{"compound": "Ni2AuSn4", "space_group": "R-3m", "system": "neutral Sn-on-Ni antisite, 28-atom cell", "method": "LDA", "density of states within about 0.4 eV of the Fermi level [states/eV per atom]": 0.383}
{"compound": "rock-salt indium mononitride", "system": "Na(In), 1 in 16", "method": "PBEsol", "density of states within about 0.4 eV of the Fermi level [states/eV per atom]": 0.408}
{"compound": "L12 FePd3", "space_group": "Pm-3m", "system": "Sc(Fe), 1 in 8", "method": "r2SCAN", "density of states within about 0.4 eV of the Fermi level [states/eV per atom]": 0.685, "spin polarisation near the Fermi level [%]": -32.82, "net spin moment of the cell [μB]": 31.25, "largest spin moment on one atom [μB]": 3.609}
{"compound": "Nb2MoCu", "space_group": "P4/mmm", "system": "Nb(Cu)×, 32-atom cell", "method": "r2SCAN", "density of states within about 0.4 eV of the Fermi level [states/eV per atom]": 0.741}